* hexagonal Si₃N₄ (10-10) with a Gd₂BiO₂ (001) overlayer: r2SCAN+rVV10 shortest distance across 2.44 Å, interface dipole -1.27 eV
* CuNbO₃ (110) with a RuSi (100) overlayer: r2SCAN+rVV10 work of separation 1.76 J/m², shortest distance across 1.71 Å, interface dipole -0.33 eV